First-principles data

Compound, Case, Method, Remark, CTL (+4/+3) relative to the o-Hf0.5Zr0.5O2 VBM [eV]
an O vacancy with added N near the interface of orthorhombic Hf0.5Zr0.5O2(100) on amorphous SiO2, 0.3 Å into the orthorhombic Hf0.5Zr0.5O2 from interface 1, TASK, one site in one model; a metastable level in HSE06; the passivant doesn't stay bonded at the defect; includes a wider rearrangement of the stack; the same calculation in HSE06 missed its lab check, 0.68